Simulation summary

crystal & symmetry & functional & result \\
\hline
orthorhombic NaAtO2F2 & Cmcm, orthorhombic & r2SCAN & electrons per atom (filled shells, At 6p) 1.9; band centre from the valence band top (filled shells, At 6p) -4.55 eV; electrons per atom (filled shells, O 2p) 4.9; band centre from the valence band top (filled shells, O 2p) -1.37 eV; electrons per atom (filled shells, F 2p) 5.6; band centre from the valence band top (filled shells, F 2p) -3.17 eV \\
tetragonal Rb4LuSbCl12 & P4/mmm, tetragonal & r²SCAN + SOC & valence spin splitting 0.00 meV; valence spin splitting coefficient α 0.00 eV Å; conduction spin splitting 0.00 meV; conduction spin splitting coefficient α 0.00 eV Å \\
monoclinic GaAl2(PO4)3 & C2, monoclinic & r2SCAN & bulk over shear modulus 1.15; longitudinal sound speed 5.19 km/s; transverse sound speed 3.29 km/s; mean sound speed 3.62 km/s; Debye temperature 460 K; minimum lattice thermal conductivity 1.2 W/(m K) \\
Ba4AgTi3O12 & Im-3m & r2SCAN & permittivity at 633 nm (ε1) 2.2; permittivity at 633 nm (ε2) 1.6 \\
monoclinic HfNiZn11 & C2/m, monoclinic & r2SCAN & absorption of a small sphere in water (400 to 700 nm) 12 μm²/μm³; absorption of a small sphere in water (700 to 1350 nm) 5.0 μm²/μm³ \\
SrCaAl4O8 & Imm2 & r²SCAN shifted to the HSE06 gap & onset of direct absorption at 1 per μm 6.58 eV; calculated onset above band gap 0.54 eV; onset of direct absorption at 10 per μm 7.25 eV; direct absorption at 589 nm 0.00 per μm; efficiency of an ideal solar cell 0.5 μm thick by direct absorption 0.0 % \\
trigonal Y2Mg3Pd4 & P-3m1, trigonal & r2SCAN & formation energy -0.7 eV per atom \\
tetragonal Sc2ZnSi2 & P4/mbm, tetragonal & r2SCAN & states at the Fermi level per eV per atom of its element (Sc 3d) 0.41; states at the Fermi level per eV per atom of its element (Zn 3d) 0.011; states at the Fermi level per eV per atom of its element (Si 3p) 0.12 \\
orthorhombic Sc3Mg2Cu2 & Cmmm, orthorhombic & r2SCAN & log moment slope with log volume 1.53; hydrostatic bulk modulus 60.2 GPa \\
Pu3Ga & Pm-3m & r2SCAN & magnetisation 2.08 T; spin polarisation at Fermi level 23 % \\
trigonal RbNiRhCl6 & P312, trigonal & r²SCAN+U+rVV10 shifted to the HSE06 gap & onset of direct absorption at 1 per μm 3.64 eV; calculated onset above band gap 0.05 eV; onset of direct absorption at 10 per μm 3.71 eV; direct absorption at 589 nm 0.00 per μm; efficiency of an ideal solar cell 0.5 μm thick by direct absorption 0.7 % \\
rhombohedral CoGa2TiO6 & R3, rhombohedral & r²SCAN+U shifted to the HSE06 gap & onset of direct absorption at 1 per μm 3.86 eV; calculated onset above band gap 0.07 eV; onset of direct absorption at 10 per μm 4.12 eV; direct absorption at 589 nm 0.00 per μm; efficiency of an ideal solar cell 0.5 μm thick by direct absorption 0.2 % \\
Zr5ZnAl3 & P63/mcm & r2SCAN & volume 20 Å³ per atom \\
Y2RhPt & Pmc21 & r2SCAN & mean Bader charge (Y) 1.68 e; mean Bader charge (Rh) -1.57 e; mean Bader charge (Pt) -1.79 e \\
β-Se2Br2 & - & r²SCAN+rVV10 & electron density of states mass 3.5 m_e; effective density of conduction states at 300 K 1.7e+20 per cm³; distance to the next conduction band 0.00 eV; hole mass 2.0 m_e; hole density of states mass 3.0 m_e; effective density of valence states at 300 K 1.3e+20 per cm³ \\
orthorhombic Mg5In2Sn & Immm, orthorhombic & r2SCAN & states at the Fermi level per eV per atom of its element (In 5s) 0.10; states at the Fermi level per eV per atom of its element (In 5p) 0.41; states at the Fermi level per eV per atom of its element (Sn 5s) 0.043; states at the Fermi level per eV per atom of its element (Sn 5p) 0.54 \\
orthorhombic Ra3ThS7 & Imm2, orthorhombic & HSE06 & calculated band gap 2.9 eV \\
monoclinic Tl2AgUS4 & P2/m, monoclinic & r²SCAN+rVV10 & nearest neighbours (U–S) 2.54 Å; nearest neighbours (Ag–S) 2.66 Å; nearest neighbours (Tl–S) 3.11 Å \\
MgCoF6 & R-3 & r²SCAN+U & quadrupole coupling size (Co) 143 MHz; highest NQR line (Co) 30.6 MHz; field gradient Vzz (F) 19.2 ×10²¹ V/m²; field gradient's asymmetry (F) 0.06 \\
K2MnZr2S6 & C2/m & r²SCAN+rVV10 & mean Bader charge (K) 0.82 e; mean Bader charge (Mn) 1.29 e; mean Bader charge (Zr) 2.22 e; mean Bader charge (S) -1.23 e \\
CePt4P2 & Pnma & r2SCAN & plasma frequency 2.69 eV; rms Fermi velocity 3.17 ×10⁵ m/s; resistivity times mean free path 24.3 ×10⁻¹⁶ Ω m²; lowest plasma frequency 1.23 eV; highest plasma frequency 3.60 eV; resistivity times mean free path along best axis 13.6 ×10⁻¹⁶ Ω m² \\
tetragonal TbAg2Si2 & I4/mmm, tetragonal & r2SCAN & unscreened plasma energy of free electrons 4.47 eV; least unscreened plasma energy over polarisations 4.24 eV; lowest plasmon 14.87 eV; sunlight absorbed by an opaque piece 47 %; daylight through a 10 nm film 32 %; width of hyperbolic range 0.00 eV \\
SrCaFeO4 & I4mm & r2SCAN & mean spins with what they induce (Fe) 3.77 μB \\
orthorhombic RhPdPt4 & Fddd, orthorhombic & r2SCAN & plasma frequency 5.61 eV; rms Fermi velocity 3.57 ×10⁵ m/s; resistivity times mean free path 6.59 ×10⁻¹⁶ Ω m²; lowest plasma frequency 5.17 eV; highest plasma frequency 6.25 eV; resistivity times mean free path along best axis 5.52 ×10⁻¹⁶ Ω m² \\